DFT results

Compound, Theory, Zr-N distance (new bond in the first product) [Å], Zr-N Mayer bond order (new bond in the first product), Hirshfeld charge on the Zr in the first product [e], H-F distance (new bond in the second product) [Å], H-F Mayer bond order (new bond in the second product)
gas-phase reaction Zr(NH2)F3 + NH3 → Zr(NH2)2F2 + HF, ωB97X-D3(BJ), 2.03, 1.00, 0.90, 0.93, 0.97